DFT results

According to r²SCAN+U shifted to the HSE06 gap, Ca2NpMoO6 (No. 14) has a refractive index at long wavelengths of 2.36, an electronic permittivity of 5.58, a refractive index at 589 nm of 3.08, a birefringence at long wavelengths of 0.054, a birefringence at 589 nm of 0.136 and an onset of direct absorption at 1 per μm of 1.75 eV.

At the r²SCAN level, Fe3NiP2 (No. 26) shows a mean Bader basin volume (Fe) of 9.7 Å³, a mean Bader basin volume (Ni) of 10.3 Å³ and a mean Bader basin volume (P) of 13.1 Å³.